Simulation summary

Crystal & Symmetry & Case & Method & Remark & Result \\
\hline
dopant–vacancy pair (Mn on Ti, vacancy on O) at the 180° domain wall parallel to (100) in tetragonal PbTiO$_{3}$ & - & with a and b clamped to SrTiO3, charge 0, defect at (0.5, 0.5, 0.5) and (0.5, 0, 0.5) of the non-polar parent's cell, one defect per 65 Å² of wall & PBEsol on r2SCAN+rVV10 geometries & not checked against measurements & binding energy between defect and domain wall, E$_{b}$ > 0 for attraction 0.417 eV; abs(ΔE) between the two domains 0.001 eV \\
interstitial O at the coincidence interface of NiAl(110) with bcc Ta(110) & - & one solute atom per 0.70 nm², with Ta strained 0.1% and 0.1% to fit a 2:3 surface-cell match at 0° rotation & RPBE & not checked against measurements; an idealized interface, with no sites tried inside the Ta & lowest segregation energy relative to an interstitial site in bulk NiAl (negative = favored) -3.40 eV \\
bare monoclinic HfO2(001) & - & ordered monolayer of the thiol C12H10S (R-SH → RS* + H*, R = biphenyl-4-yl, H* on a surface anion), 3.79 molecules per nm², 2 per cell & BEEF-vdW on rev-vdW-DF2 geometries & not checked against measurements & reaction energy per molecule relative to the uncoated surface and gas-phase molecules (negative = favorable) -1.24 eV \\
otherwise clean Si0.5Ge0.5(001)-2×1, strained to the lattice of Si (−2.0%) & - & reaction GeH2* → GeH* + H* (decomposition of an adsorbed fragment; the group's H moves to a surface Ge atom that is bonded to its site) bridging neighbouring atoms of two dimers in one row (Si and Si), 2.36 nm² cell & HSE06-D3(BJ)//r2SCAN+rVV10 & not checked against measurements; one random arrangement of the alloy & reaction energy to the product, at the best site found -0.37 eV \\
Si(C$_{4}$H$_{4}$O$_{5}$)(OH)$_{3}$⁻ (aq) & - & trigonal bipyramidal, singlet, ligand bound by 1 alcohol O and 1 carboxyl O, protonated at carboxyl O; ligand, in any protonation state: L-malate & ωB97M-V/SMD//B3LYP-D4 with no outer waters & - & E(HOMO) -10.017 eV; LUMO energy (may be a diffuse state) 0.764 eV; solvation free energy (continuum model) -289.9 kJ mol⁻¹; dipole moment μ about the centre of mass 9.51 D \\
Al$_{2}$O$_{3}$ in the amorphous state & - & one H2 molecule, diffusion bottleneck in one simulation cell, ring of 6 Al + 6 O, center 1.62 Å from the nearest unperturbed host atom, closest contact d(H–Al) = 1.91 Å & rev-vdW-DF2 on r2SCAN+rVV10 geometries & not checked against measurements; a learned potential made the glass & percolation barrier for permeation through the glass, measured from the free gas 2.65 eV; E$_{TS}$ − E$_{min}$ for diffusion (TS: highest point of the easiest path through the glass, min: lowest-energy site) 2.59 eV \\
β-trisilicon tetranitride & - & point defect Y$_{Si}$, q = -1, defect density 1×10²⁰ cm⁻³, RTA at 300 K, without phonon-carrier scattering & PBEsol (partly with r2SCAN force constants) + T-matrix and Boltzmann transport & the same calculation in r2SCAN missed its lab check on dopants that give free carriers; the defect's scattering is probably a little low; this method makes the pure crystal's conductivity far too high & ν at 50% cumulative κ$_{L}$ 4.7 THz; phonon MFP Λ at κ$_{cum}$/κ$_{L}$ = 50% 38 nm \\
α-cristobalite SiO2(101) with 4.9 Si-CH3 per nm² & - & surface Si atom (bonded to 3 O, and to O of the adsorbate; 2.3 Å below the adsorbate-free surface's top heavy atom) beside reacted atomic O (turned into CH3O (with CH3 from the slab, on Si)), coverage 0.61 per nm² & r2SCAN ΔSCF on r2SCAN+rVV10 geometries & its lab check passed, but had no case like this; other products may be lower & Si 2p3/2 XPS peak position on a binding-energy scale zeroed at the adsorbate-free surface's vacuum level and calibrated with one measured line 107.51 eV; Si 2p3/2 relative binding energy (substrate line set to zero) 0.05 eV; ΔBE_initial(Si 2p3/2) vs. substrate peak -0.04 eV; final-state (screening) contribution to the Si 2p3/2 binding energy shift from the substrate line 0.09 eV \\
Ti$_{2}$CN & I4$_{1}$/amd & vacancy-mediated migration of Ru, ordered alloy, substitutional on the Ti site, paired with a Ti vacancy & r2SCAN & this method missed its lab check & diffusion activation energy at constant vacancy concentration 3.83 eV \\
ZrO$_{2}$($\bar{1}$11) (monoclinic, hydroxylated, bridging OH at 4.5 nm⁻²) & - & C atom (in C7H12NOZr; bonded to H, 2 C and Zr; one of 5 alike) of the adsorbed product of the step O-Zr(C5H5)(NMe2)2* + H2O → O-Zr(C5H5)(NMe2)(OH)* + HNMe2 (earlier: ZrCp(NMe2)3 binds at O-H and loses NMe2 as HNMe2), coverage 0.75 × 10¹⁴ cm⁻² & r2SCAN ΔSCF on r2SCAN+rVV10 geometries & its lab check passed, but had no case like this; the product may have lower forms & C 1s XPS peak position on a binding-energy scale zeroed at the adsorbate-free surface's vacuum level and calibrated with one measured line 289.45 eV \\
V⁻ + Cl channel of DEA to gaseous VCl & - & - & CCSD(T)//ωB97X-D3(BJ) & not checked against measurements & thermodynamic energy threshold E$_{thr}$ at 0 K 3.77 eV \\
gallium(III) arsenide (GaAs) & F$\bar{4}$3m & As vacancy at the Ga-core 30° Shockley partial, Burgers vector 1/6⟨112⟩, line along ⟨110⟩, glide plane (111), core structure: glide set, with its core atoms paired along the line, one defect per 16.0 Å of line & r2SCAN & - & distance of the lowest-energy site from the dislocation core centre, charge state +1 2.3 Å; Voronoi excess volume, before segregation, of its most favourable core site at charge +1 0.6 % \\
amorphous phase of In-Ga-Zn-O with 1:1:4 cation stoichiometry & - & O atom (bonded to 2 In and 2 Zn; 3.51 Å from the defect) at an O vacancy (charge +2; the missing O was bonded to 1 In and 3 Zn; nearest metals Zn at 2.4 Å, Zn at 2.4 Å, Zn at 2.4 Å, In at 2.6 Å and Zn at 3.1 Å) & r2SCAN & such values missed their lab check; a learned potential made the glass; includes a lasting rearrangement of the glass & ¹⁷O C_Q 0.99 MHz; asymmetry parameter of the nuclear quadrupole interaction 0.83 \\
gas-phase dissociative ionization e⁻ + InMeBr → InMe + Br⁺ + 2 e⁻ & - & - & CCSD(T)//ωB97X-D3(BJ) & not checked against measurements & thermodynamic energy threshold E$_{thr}$ at 0 K 13.85 eV \\
PbF$_{2}$ bulk phase & Fm-3m & etch reaction PbF2(s) + Hhfac(g) → PbF(hfac)(g) + HF(g) & ωB97M-V//r2SCAN+rVV10 & only r2SCAN+rVV10 has a lab check's verdict & ΔE$_{rxn}$ per atom removed (overall reaction) 2.00 eV \\
gas-phase reaction GaMe2(NSi2H6) → GaMe2 + NSi2H6 & - & NSi2H6: disilylamido & ωB97M(2)//PBE0-D3(BJ) & not checked against measurements & bond-breaking enthalpy at 298 K 430.4 kJ mol⁻¹ \\